According to r²SCAN+rVV10 with HSE06 band edges, F_{Te} in Cd2TeSe (I-42d) (under the most favorable growth conditions for the defect) has a formation energy with Fermi level in mid gap of 1.06 eV.
At the r²SCAN with HSE06 band edges level, O_{N} in lithium cyanamide (I4/mmm) shows a zero phonon line (hole capture at charge 0) of 2.88 eV, a relaxation energy (hole capture at charge 0) of 2.35 eV, a mean phonon energy (hole capture at charge 0) of 82 meV, a lower bound on the Huang Rhys factor (hole capture at charge 0) of 28.8 and a classical barrier to nonradiative capture (hole capture at charge 0) of 0.03 eV.